crystal; symmetry; case; method; remark; energy of substitution [eV]
La₆As₂SbBi₃; P-1; P substituting for Bi (P_Bi) (site 2 of 2), 1 out of 9; DFT (PBEsol); -; -0.6
BaSi₂; P6/mmm; Au substituting for Si (Au_Si), 1 out of 24; DFT (r2SCAN); doubtful: the cells may differ in a second way, such as a distortion that only some of them made, so their differences needn't come from the stated change; -1.7
Ba₂InTaO₆; Fm-3m; Sc substituting for Ba (Sc_Ba), 1 out of 8; DFT (PBEsol); -; 2.5
trirutile-type MgBi₂O₆; -; Sc substituting for Bi (Sc_Bi), 1 out of 8; DFT-LDA; doubtful: it includes the strain energy of another functional's geometry; -4.2